{"formula": "Sc2RhAl3", "sg": "P63/mmc", "xc": "r²SCAN", "plasma energy [eV]": 2.16, "√⟨v_F²⟩ [×10⁵ m/s]": 3.41, "ρλ [×10⁻¹⁶ Ω m²]": 39.1, "lowest free-carrier plasma energy [eV]": 1.59, "largest principal plasma frequency [eV]": 2.99, "best-axis ρλ [×10⁻¹⁶ Ω m²]": 21.4}
{"formula": "Sr₅Ge₅Si₂", "sg": "C2/m, monoclinic", "xc": "r²SCAN", "plasma energy [eV]": 2.86, "√⟨v_F²⟩ [×10⁵ m/s]": 5.27, "ρλ [×10⁻¹⁶ Ω m²]": 33.9, "lowest free-carrier plasma energy [eV]": 1.29, "largest principal plasma frequency [eV]": 4.44, "best-axis ρλ [×10⁻¹⁶ Ω m²]": 15.1}
{"formula": "TiNiRuRh", "sg": "Pmmm, orthorhombic", "xc": "r²SCAN", "plasma energy [eV]": 5.72, "√⟨v_F²⟩ [×10⁵ m/s]": 4.29, "ρλ [×10⁻¹⁶ Ω m²]": 7.02, "lowest free-carrier plasma energy [eV]": 5.15, "largest principal plasma frequency [eV]": 5.99, "best-axis ρλ [×10⁻¹⁶ Ω m²]": 6.11}
{"formula": "Mg₂Rh₅PdB₂", "sg": "P4/mbm, tetragonal", "xc": "r²SCAN", "plasma energy [eV]": 4.39, "√⟨v_F²⟩ [×10⁵ m/s]": 3.87, "ρλ [×10⁻¹⁶ Ω m²]": 11.3, "lowest free-carrier plasma energy [eV]": 2.36, "largest principal plasma frequency [eV]": 6.83, "best-axis ρλ [×10⁻¹⁶ Ω m²]": 5.10}
{"formula": "MgPt2B", "sg": "P6222", "xc": "r²SCAN", "plasma energy [eV]": 4.56, "√⟨v_F²⟩ [×10⁵ m/s]": 5.50, "ρλ [×10⁻¹⁶ Ω m²]": 13.8, "lowest free-carrier plasma energy [eV]": 4.50, "largest principal plasma frequency [eV]": 4.59, "best-axis ρλ [×10⁻¹⁶ Ω m²]": 13.5}
{"formula": "Sc₃AlGe₂", "sg": "Immm, orthorhombic", "xc": "r²SCAN", "plasma energy [eV]": 3.19, "√⟨v_F²⟩ [×10⁵ m/s]": 3.61, "ρλ [×10⁻¹⁶ Ω m²]": 18.2, "lowest free-carrier plasma energy [eV]": 2.12, "largest principal plasma frequency [eV]": 4.25, "best-axis ρλ [×10⁻¹⁶ Ω m²]": 10.2}
{"formula": "Ca₃ZnIn₃Ge₂", "sg": "P6̄2m, hexagonal", "xc": "r²SCAN", "plasma energy [eV]": 3.34, "√⟨v_F²⟩ [×10⁵ m/s]": 5.61, "ρλ [×10⁻¹⁶ Ω m²]": 27.1, "lowest free-carrier plasma energy [eV]": 3.31, "largest principal plasma frequency [eV]": 3.40, "best-axis ρλ [×10⁻¹⁶ Ω m²]": 26.1}
{"formula": "Y₅SiS₅", "sg": "C2/m, monoclinic", "xc": "r²SCAN", "plasma energy [eV]": 2.85, "√⟨v_F²⟩ [×10⁵ m/s]": 6.28, "ρλ [×10⁻¹⁶ Ω m²]": 38.6, "lowest free-carrier plasma energy [eV]": 2.56, "largest principal plasma frequency [eV]": 3.32, "best-axis ρλ [×10⁻¹⁶ Ω m²]": 29.5}
{"formula": "Hf₄FeRu₃", "sg": "Pmmm, orthorhombic", "xc": "r²SCAN", "plasma energy [eV]": 3.63, "√⟨v_F²⟩ [×10⁵ m/s]": 6.26, "ρλ [×10⁻¹⁶ Ω m²]": 24.2, "lowest free-carrier plasma energy [eV]": 3.57, "largest principal plasma frequency [eV]": 3.74, "best-axis ρλ [×10⁻¹⁶ Ω m²]": 22.5}
{"formula": "Ta₂NiSi₂", "sg": "C2/m, monoclinic", "xc": "r²SCAN", "plasma energy [eV]": 2.23, "√⟨v_F²⟩ [×10⁵ m/s]": 4.62, "ρλ [×10⁻¹⁶ Ω m²]": 47.0, "lowest free-carrier plasma energy [eV]": 2.09, "largest principal plasma frequency [eV]": 2.41, "best-axis ρλ [×10⁻¹⁶ Ω m²]": 42.7}
{"formula": "LaRh2Sn", "sg": "Pmmn", "xc": "r²SCAN", "plasma energy [eV]": 3.42, "√⟨v_F²⟩ [×10⁵ m/s]": 4.30, "ρλ [×10⁻¹⁶ Ω m²]": 21.3, "lowest free-carrier plasma energy [eV]": 1.40, "largest principal plasma frequency [eV]": 4.71, "best-axis ρλ [×10⁻¹⁶ Ω m²]": 11.9}
{"formula": "CaCoTa₂N₄", "sg": "Cmcm, orthorhombic", "xc": "r²SCAN", "plasma energy [eV]": 0.65, "√⟨v_F²⟩ [×10⁵ m/s]": 2.03, "ρλ [×10⁻¹⁶ Ω m²]": 263, "lowest free-carrier plasma energy [eV]": 0.28, "largest principal plasma frequency [eV]": 0.98, "best-axis ρλ [×10⁻¹⁶ Ω m²]": 121}
{"formula": "Hf₂ZrNiPd₃As₄", "sg": "Pm, monoclinic", "xc": "r²SCAN", "plasma energy [eV]": 0.92, "√⟨v_F²⟩ [×10⁵ m/s]": 2.13, "ρλ [×10⁻¹⁶ Ω m²]": 137, "lowest free-carrier plasma energy [eV]": 0.58, "largest principal plasma frequency [eV]": 1.19, "best-axis ρλ [×10⁻¹⁶ Ω m²]": 78.3}
{"formula": "Ru₂GaGe", "sg": "Fm3̄m, cubic", "xc": "r²SCAN", "plasma energy [eV]": 7.02, "√⟨v_F²⟩ [×10⁵ m/s]": 7.22, "ρλ [×10⁻¹⁶ Ω m²]": 8.82}
{"formula": "Mn2Co2RhPtAl2", "sg": "P-4m2", "xc": "r²SCAN", "plasma energy [eV]": 3.90, "√⟨v_F²⟩ [×10⁵ m/s]": 4.98, "ρλ [×10⁻¹⁶ Ω m²]": 17.4, "lowest free-carrier plasma energy [eV]": 3.84, "largest principal plasma frequency [eV]": 4.01, "best-axis ρλ [×10⁻¹⁶ Ω m²]": 16.7}
{"formula": "Fe₁₀GaB₃", "sg": "Fm3̄m, cubic", "xc": "r²SCAN", "plasma energy [eV]": 2.49, "√⟨v_F²⟩ [×10⁵ m/s]": 2.47, "ρλ [×10⁻¹⁶ Ω m²]": 22.5, "degree of spin polarization of the current [%]": 45}
{"formula": "LiCe₂Ir₄Si₃", "sg": "P4̄m2, tetragonal", "xc": "r²SCAN", "plasma energy [eV]": 2.68, "√⟨v_F²⟩ [×10⁵ m/s]": 2.11, "ρλ [×10⁻¹⁶ Ω m²]": 18.0, "lowest free-carrier plasma energy [eV]": 2.47, "largest principal plasma frequency [eV]": 2.78, "best-axis ρλ [×10⁻¹⁶ Ω m²]": 17.2}
{"formula": "Tl₂AgCuCl₆", "sg": "I4/mmm, tetragonal", "xc": "r2SCAN+U+rVV10", "plasma energy [eV]": 1.89, "√⟨v_F²⟩ [×10⁵ m/s]": 4.63, "ρλ [×10⁻¹⁶ Ω m²]": 65.6, "lowest free-carrier plasma energy [eV]": 1.68, "largest principal plasma frequency [eV]": 1.99, "best-axis ρλ [×10⁻¹⁶ Ω m²]": 59.7}
{"formula": "Zr₃Bi₂Te", "sg": "Cmcm, orthorhombic", "xc": "r²SCAN", "plasma energy [eV]": 1.92, "√⟨v_F²⟩ [×10⁵ m/s]": 4.71, "ρλ [×10⁻¹⁶ Ω m²]": 65.8, "lowest free-carrier plasma energy [eV]": 1.48, "largest principal plasma frequency [eV]": 2.40, "best-axis ρλ [×10⁻¹⁶ Ω m²]": 44.6}
{"formula": "FeNi3Rh", "sg": "P1", "xc": "r²SCAN", "plasma energy [eV]": 4.55, "√⟨v_F²⟩ [×10⁵ m/s]": 3.36, "ρλ [×10⁻¹⁶ Ω m²]": 10.7, "lowest free-carrier plasma energy [eV]": 4.14, "largest principal plasma frequency [eV]": 4.94, "best-axis ρλ [×10⁻¹⁶ Ω m²]": 8.95}
{"formula": "Ca₂Cu₄Ga₃", "sg": "Cmce, orthorhombic", "xc": "r²SCAN", "plasma energy [eV]": 4.66, "√⟨v_F²⟩ [×10⁵ m/s]": 6.26, "ρλ [×10⁻¹⁶ Ω m²]": 15.0, "lowest free-carrier plasma energy [eV]": 4.60, "largest principal plasma frequency [eV]": 4.75, "best-axis ρλ [×10⁻¹⁶ Ω m²]": 14.5}
{"formula": "Rb₃Pa₂H₂O₅", "sg": "I4/mmm, tetragonal", "xc": "r²SCAN", "plasma energy [eV]": 0.26, "√⟨v_F²⟩ [×10⁵ m/s]": 0.19, "ρλ [×10⁻¹⁶ Ω m²]": 168, "lowest free-carrier plasma energy [eV]": 0.03, "largest principal plasma frequency [eV]": 0.31, "best-axis ρλ [×10⁻¹⁶ Ω m²]": 113}
{"formula": "HfZr6Zn5", "sg": "Immm", "xc": "r²SCAN", "plasma energy [eV]": 2.45, "√⟨v_F²⟩ [×10⁵ m/s]": 2.46, "ρλ [×10⁻¹⁶ Ω m²]": 21.9, "lowest free-carrier plasma energy [eV]": 2.31, "largest principal plasma frequency [eV]": 2.65, "best-axis ρλ [×10⁻¹⁶ Ω m²]": 19.6}
{"formula": "Mg₂AgZnGa", "sg": "P2₁/m, monoclinic", "xc": "r²SCAN", "plasma energy [eV]": 5.71, "√⟨v_F²⟩ [×10⁵ m/s]": 9.36, "ρλ [×10⁻¹⁶ Ω m²]": 15.2, "lowest free-carrier plasma energy [eV]": 4.70, "largest principal plasma frequency [eV]": 6.24, "best-axis ρλ [×10⁻¹⁶ Ω m²]": 13.0}
{"formula": "MnNbTe₅", "sg": "P2₁/m, monoclinic", "xc": "r2SCAN+rVV10", "plasma energy [eV]": 1.56, "√⟨v_F²⟩ [×10⁵ m/s]": 2.85, "ρλ [×10⁻¹⁶ Ω m²]": 63.4, "lowest free-carrier plasma energy [eV]": 1.10, "largest principal plasma frequency [eV]": 2.01, "best-axis ρλ [×10⁻¹⁶ Ω m²]": 43.5}
{"formula": "La6Zn5Al", "sg": "Cmmm", "xc": "r²SCAN", "plasma energy [eV]": 3.37, "√⟨v_F²⟩ [×10⁵ m/s]": 3.37, "ρλ [×10⁻¹⁶ Ω m²]": 16.5, "lowest free-carrier plasma energy [eV]": 3.34, "largest principal plasma frequency [eV]": 3.40, "best-axis ρλ [×10⁻¹⁶ Ω m²]": 15.6}
{"formula": "BaRu₃Sn₆", "sg": "Cmcm, orthorhombic", "xc": "r²SCAN", "plasma energy [eV]": 2.38, "√⟨v_F²⟩ [×10⁵ m/s]": 3.72, "ρλ [×10⁻¹⁶ Ω m²]": 36.6, "lowest free-carrier plasma energy [eV]": 0.75, "largest principal plasma frequency [eV]": 3.35, "best-axis ρλ [×10⁻¹⁶ Ω m²]": 18.8}
{"formula": "NbMnRuSi", "sg": "F-43m", "xc": "r²SCAN", "plasma energy [eV]": 1.10, "√⟨v_F²⟩ [×10⁵ m/s]": 3.27, "ρλ [×10⁻¹⁶ Ω m²]": 142}
{"formula": "Sr₂MgPt₂Sn₃", "sg": "Cm, monoclinic", "xc": "r²SCAN", "plasma energy [eV]": 3.46, "√⟨v_F²⟩ [×10⁵ m/s]": 5.60, "ρλ [×10⁻¹⁶ Ω m²]": 25.4, "lowest free-carrier plasma energy [eV]": 2.87, "largest principal plasma frequency [eV]": 4.36, "best-axis ρλ [×10⁻¹⁶ Ω m²]": 16.2}
{"formula": "YMg₅Pt", "sg": "Cmcm, orthorhombic", "xc": "r²SCAN", "plasma energy [eV]": 4.22, "√⟨v_F²⟩ [×10⁵ m/s]": 6.14, "ρλ [×10⁻¹⁶ Ω m²]": 18.2, "lowest free-carrier plasma energy [eV]": 3.14, "largest principal plasma frequency [eV]": 5.47, "best-axis ρλ [×10⁻¹⁶ Ω m²]": 11.3}
{"formula": "MnFeIr₄Ga₂", "sg": "P4/mmm, tetragonal", "xc": "r²SCAN", "plasma energy [eV]": 3.78, "√⟨v_F²⟩ [×10⁵ m/s]": 6.18, "ρλ [×10⁻¹⁶ Ω m²]": 24.9, "lowest free-carrier plasma energy [eV]": 3.63, "largest principal plasma frequency [eV]": 3.85, "best-axis ρλ [×10⁻¹⁶ Ω m²]": 24.0}
{"formula": "AcPdSb", "sg": "P6₃/mmc, hexagonal", "xc": "r2SCAN+rVV10", "plasma energy [eV]": 1.33, "√⟨v_F²⟩ [×10⁵ m/s]": 3.90, "ρλ [×10⁻¹⁶ Ω m²]": 127, "lowest free-carrier plasma energy [eV]": 0.70, "largest principal plasma frequency [eV]": 1.55, "best-axis ρλ [×10⁻¹⁶ Ω m²]": 97.4}